First-principles data

PtNiSi2 (Pmc21) by PBEsol -> near-Fermi-level density of states (DOS, window half-width ≈ 0.4 eV) 0.293 states/eV per atom
Cr3Te (chromium telluride) (Fm-3m), (110)-oriented surface, slab thickness = 4.2 Å by LDA -> surface formation energy 1.2 J m⁻²